DFT results

* Cs2ScAlTe4 (space group C2): DD-RSH-CAM computed band gap 3.62 eV
* InGa4Al2As7 (space group R3m): DFT-PBEsol (remark: doubtful) lattice thermal conductivity across the c axis at 300 K 20.24 W/(m K), lattice thermal conductivity along the c axis at 300 K 11.23 W/(m K)
* W5Cr (space group P4/mmm), on the lattice of V5Cr: DFT-PBEsol density of states within about 0.2 eV of the Fermi level 0.518 states/eV per atom
* Hg6S2Se3Te (space group P3m1): DFT (LDA) computed band gap 0.00 eV
* Al5P2As2Sb (space group R3m), at 1.5 gigapascals: GFN1-xTB (tight binding) (remark: without LO-TO splitting) highest zone-center phonon frequency 472 cm-1
* InSeF (space group C2/m): r2SCAN+D3(BJ) (remark: without LO-TO splitting) highest zone-center phonon frequency 380 cm-1
* Mg2Cd4S3Se3 (space group P3m1), +2% (0001) biaxial strain: DFT-HSE06 computed band gap 2.08 eV
* aluminum niobate (AlNbO4) (space group I-4m2): MACE-MPA-0+D3(BJ) (machine-learned potential) lowest optical phonon at the zone centre (negative if imaginary) 161.9 cm⁻¹
* CsMg4PAs2 (space group P4/mmm), at 4.5 gigapascals: DFT-PBEsol lowest optical phonon at the zone centre (negative if imaginary) 69.95 cm⁻¹
* Ta3RuN4 (space group P-3m1): DFT-PBEsol bulk modulus 347 GPa
* KRbGa2Te4 (space group I422): DFT-HSE06 formation energy -0.81 eV/atom
* FrLiHgS2 (space group I-4m2): DFT-HSE06 computed smallest direct gap 2.033 eV
* In3AlN2SbP (space group Cm): DFT-HSE06 volume 20.6 Å³/atom
* Ba3SrMg2P4 (space group Cm): DFT-r2SCAN hole mass (harmonic mean over directions) 0.613 m_e, highest zone-centre vibration of the computed cell 302.0 cm⁻¹, energy of mixing from Ba2MgP2 and Sr2MgP2 in the Cmc21 structure -7.701 meV/atom
* Mn3ZnC (space group Pm-3m), +2.4% biaxial strain in the (110) plane: DFT-HSE06 lowest optical phonon at the zone centre (negative if imaginary) 123.3 cm⁻¹
* Rb2HgSe2 (space group I4/mmm): DFT-PBEsol (remark: without LO-TO splitting) highest zone-center phonon frequency 259 cm-1